{"compound": "Ta(CH3O)5 + OH → Ta(CH3O)4(HCHO) + H2O (abstraction, gas phase)", "method": "ωB97X-D3(BJ)", "Hirshfeld partial charge on the Ta atom of the first product [e]": 0.88, "O-H bond length in the second product (bond formed by the reaction) [Å]": 0.96, "second-product Mayer bond order for the newly created O–H bond": 1.00, "Hirshfeld charge on O in the second product [e]": -0.33}